Computed values

When the reaction Rh(EtCp)(cod)* → Rh(cyclo[C(CHCH3)CHCHCHCH])(cod)* + H* on Rh(111) precovered with 5.7 NH per nm² (1.57 nm² cell, cod: 1,5-cyclooctadiene) is calculated with r2SCAN+rVV10//rev-vdW-DF2 (remark: the same calculation in rev-vdW-DF2 missed its lab check on clean surfaces' barriers; the slab's lower magnetic state isn't used; it binds differently on the clean surface), the ΔΔE_TS (covered − clean, each vs. gas phase) is 1.44 eV.
When the reaction Cu(P(CH3)3)(Cp)* → Cu(cyclo[CCHCHCHCH])(P(CH3)3)* + H* on Al-terminated θ-CuAl2(001) precovered with 6.6 CH3 per nm² (1.83 nm² cell) is calculated with r2SCAN+rVV10//rev-vdW-DF2 (remark: the same calculation in rev-vdW-DF2 missed its lab check on clean surfaces' barriers; the layer rearranges into a higher form than its reference, and a lower one may exist; it binds differently on the clean surface), the ΔΔE_TS (covered − clean, each vs. gas phase) is 1.38 eV.
When the reaction CH3OH* → CH2OH* + H* on Ir(211) precovered with 1.6 (MeCp) per nm² (1.82 nm² cell) is calculated with rev-vdW-DF2 (remark: this method missed its lab check on clean surfaces' barriers; the clean surface's cell may differ in width), the ΔΔE_TS (covered − clean, each vs. gas phase) is 0.26 eV.
We ran rev-vdW-DF2 on the reaction Si2H6* → SiH3SiH2* + H* on Si-terminated MnP-type RhSi(011) (axes b < a < c) precovered with 4.4 CH2CHCH2 per nm² (1.58 nm² cell) (remark: this method missed its lab check on clean surfaces' barriers; the barrier may be too high, as the path starts above the reactants' lowest state; the layer rearranges into a higher form than its reference, and a lower one may exist; the clean surface was searched harder than the layer; the saddle is mainly another motion than the bond's breaking; it binds differently on the clean surface) and found that its ΔΔE_TS (covered − clean, each vs. gas phase) is 1.60 eV.
When the reaction SiCl4* → SiCl3* + Cl* on Si-terminated PtSi(011) (axes b < a < c) precovered with 3.8 CH3 per nm² (1.58 nm² cell) is calculated with RPBE//rev-vdW-DF2 (remark: the saddle is mainly another motion than the bond's breaking; it binds differently on the clean surface), the ΔΔE_TS (covered − clean, each vs. gas phase) is 0.07 eV.
When TaCl<sub>5</sub>* + Al* → TaCl<sub>4</sub>* + AlCl* on Al-terminated Al<sub>3</sub>Ta(110) with an Al precoverage of 17.2 per nm² (1.4 nm² cell) is calculated with r2SCAN+rVV10//rev-vdW-DF2 (remark: the same calculation in rev-vdW-DF2 missed its lab check on clean surfaces' barriers), the ΔΔE_TS (covered − clean, each vs. gas phase) is 0.84 eV.
We ran RPBE//rev-vdW-DF2 on the reaction Co(CO)3(NO)* → Co(CO)2(NO)* + CO* on Si-terminated CoSi2(111) precovered with 3.6 CO per nm² (1.12 nm² cell) (remark: it binds differently on the clean surface; the clean surface's value is doubtful) and found that its ΔΔE_TS (covered − clean, each vs. gas phase) is 0.30 eV.
We ran optB88-vdW//rev-vdW-DF2 on the HCOOH* → CHOH* + O* step on the (0001) facet of Ru precovered with 1.3 COD per nm² (1.59 nm² cell, cod: 1,5-cyclooctadiene) (remark: the same calculation in rev-vdW-DF2 missed its lab check on clean surfaces' barriers; the clean surface's cell may differ in width) and found that its ΔΔE_TS (covered − clean, each vs. gas phase) is 0.17 eV.
We ran r2SCAN+rVV10//rev-vdW-DF2 on SiCl<sub>4</sub>* dissociating into SiCl<sub>3</sub>* and Cl* on Ni/Si-terminated NiSi (111) precovered with 1.9 1-dimethylamino-2-propoxide per square nanometre (1.54 nm² cell, dmap: 1-dimethylamino-2-propoxide) (remark: the same calculation in rev-vdW-DF2 missed its lab check on clean surfaces' barriers; the layer has a lower arrangement that the search missed; DFT didn't follow the whole path; the clean surface's cell may differ in width) and found that its ΔΔE_TS (covered − clean, each vs. gas phase) is -0.35 eV.
We ran optB88-vdW//rev-vdW-DF2 on CH<sub>3</sub>CH(CH<sub>3</sub>)OH* → CH<sub>3</sub>C(CH<sub>3</sub>)OH* + H* on Mo(110) precovered with 1.7 C<sub>6</sub>H<sub>6</sub>/nm² (1.75 nm² cell) (remark: the same calculation in rev-vdW-DF2 missed its lab check on clean surfaces' barriers; the clean surface's cell may differ in width) and found that its ΔΔE_TS (covered − clean, each vs. gas phase) is 0.20 eV.
We ran r2SCAN+rVV10//rev-vdW-DF2 on surface reaction Mo(C<sub>6</sub>H<sub>6</sub>)<sub>2</sub>* → Mo(C<sub>6</sub>H<sub>6</sub>)* + C<sub>6</sub>H<sub>6</sub>* over Si-terminated tetragonal MoSi<sub>2</sub>(112) pre-covered by 6.1 Cl atoms per square nanometre (1.65 nm² cell) (remark: the same calculation in rev-vdW-DF2 missed its lab check on clean surfaces' barriers; the barrier may be too high, as the path starts above the reactants' lowest state; the surface itself rearranges; the layer rearranges into a higher form than its reference, and a lower one may exist; the search may have missed a lower arrangement of the layer; may include a further rebuilding of the surface; the clean surface's value is doubtful; only an estimate, as no saddle converged) and found that its ΔΔE_TS (covered − clean, each vs. gas phase) is -0.14 eV.
When SiCl<sub>4</sub>(a) → SiCl<sub>3</sub>(a) + Cl(a) on Si-terminated TaSi<sub>2</sub>(10-12) predosed to a coverage of 15.7 F atoms/nm² (1.53 nm² cell) is calculated with RPBE//rev-vdW-DF2 (remark: the layer has a lower arrangement that the search missed; the barrier may be far too high, as the path may not begin at the reactant's lowest pose; the surface itself rearranges; counts from the reactant's rearranged layer; the top may be too high, as its layer is in a higher form than the reactant's; the search may have missed a lower arrangement of the layer; may include a further rebuilding of the surface; it binds differently on the clean surface), the ΔΔE_TS (covered − clean, each vs. gas phase) is 2.18 eV.